Calculated properties

The reaction Sc(acnac)2* + F* → Sc vacancy + ScF(acnac)2(g) (acnac = 4-iminopent-2-en-2-olate) at a top Sc atom (originally bonded to 5 F) on 5-fold site on the ScF₃(100) surface (1.62 nm² surface cell) was studied in HSE06-D3(BJ)//r2SCAN+rVV10 (remark: not checked against measurements; a state may be metastable; includes a rearrangement of the surface; the vacancy's form may be peculiar to r2SCAN+rVV10), where its energy cost of releasing the etch product from the surface into the gas phase equals 4.71 eV.